Li2Ta2SeS3 [P3m1, No. 156]; MN15-L; hole mass (harmonic mean over directions): 0.587 m_e
Ru3PtNi2 [Pmma, No. 51]; rSCAN (remark: doubtful: it includes the strain energy of another functional's geometry); energy of formation: 0.18 eV per atom
PbCd3S4 [Pm, No. 6], (001) plane strained biaxially by +0.75%; HSE06; longest distance from S to its first shell of neighbours: 2.920 Å; strain normal to the (001) plane: -1.044 %
ordered PtGe0.5Si0.5 [P4/nmm, No. 129]; PET-OMat-S (machine-learned potential); shear modulus (Hill average): 45.33 GPa; Young's modulus (Hill average): 123.8 GPa; elastic constant C11: 167.1 GPa; elastic constant C12: 136.0 GPa; elastic constant C13: 122.2 GPa; elastic constant C33: 325.6 GPa